First-principles data

LaYRuCu, film with its surfaces parallel to the (110) planes, around 7 angstroms thick, outermost copper swapped out for gold / DFT (r2SCAN) / work function 3.20 eV
TaAu<sub>5</sub>(100) slab [C2/m, monoclinic], 6.0 Å thick layer / vdW-DF3-opt1 / work function 4.74 eV
La<sub>2</sub>Pt<sub>3</sub>NiIn<sub>2</sub>(11-20) slab [P3m1, trigonal], 11.4 Å thick layer / DFT (r2SCAN) / work function 3.41 eV
ScPdSi(001) slab [Pnma, orthorhombic], 7.5 Å thick layer / hybrid DFT (HSE06) / work function 3.45 eV
La3PtTe2, (100) film, about 9 Å thick (on the ordered crystal's own axes), with S for the outermost Te / HISS / work function 2.74 eV
NbRh<sub>5</sub>, film with its surfaces parallel to the (100) planes, around 8 angstroms thick, outermost niobium swapped out for hafnium / hybrid DFT (HSE06) / work function 4.60 eV
Al<sub>2</sub>Cu, film with its surfaces parallel to the (010) planes, thickness ≈ 8 Å, indexed as {110} in the underlying cubic cell, Co substituted for the outermost Cu / hybrid DFT (HSE06) / work function 4.26 eV
SrNi2Ge [R-3m], (11-20) surface, 8.2 Å film / MS-B86bl / work function 3.23 eV